## silicon dangling bond back-bonded to one oxygen and two germanium atoms near the interface of HfO₂/SiO₂ on Si₀.₇₅Ge₀.₂₅(001) biaxially strained to match silicon, 0.4 Å into the Si0.75Ge0.25 from interface 4, the lower (001) face of Si0.75Ge0.25 against SiO2, total charge 0, reaction: Si-H + H2S → Si-SH + H2
HISS results
remark: one path at one site in one model; more than one step, with one saddle converged; not checked against measurements
energy of the transition state relative to the neutral passivated site alone and H2S in the gas: 1.40 eV